Calculated properties

* LaTe(100) grown on HfRu(110), lattice match 3: r2SCAN+rVV10 work of separation per unit area 2.22 J/m2, shortest distance across the interface 2.72 Å, work function of LaTe minus that of HfRu -1.61 eV
* hexagonal MoTe2(0001) covered by CuAlTe2(001): r2SCAN+rVV10 with HSE06 band edges VBO (CuAlTe2 relative to MoTe2) -0.713 eV, CBO (CuAlTe2 relative to MoTe2) 0.190 eV
* P4/mmm TiAlN2(001) [rock salt (100)] on Fm-3m Cu(111), fit 4: r2SCAN+rVV10 work of separation per unit area 2.40 J/m2, shortest distance across the interface 2.37 Å, work function of TiAlN2 minus that of Cu -3.27 eV
* In(101)/ML MoSe2 contact: r2SCAN+rVV10 work of separation without relaxation 0.454 J/m2, height of the monolayer above the substrate surface 3.23 Å, contact work function 3.92 eV, ΔE_vac on adding the sheet 0.262 eV